{"compound": "a single Cu adatom at an A step (with a square microfacet), with Co in every second site of its edge, of Cu(111)", "method": "transition-state theory on RPBE with PBEsol's prefactor", "remark": "the same calculation in r2SCAN+rVV10 missed its lab check on barriers; the added element's arrangement is assumed", "step-down hop rate per path at 25 °C [s⁻¹]": 21000, "step-down hop rate per path at 100 °C [s⁻¹]": 860000, "step-down hop rate per path at 250 °C [s⁻¹]": 5.8e+07, "step-down hop rate per path at 400 °C [s⁻¹]": 6.1e+08}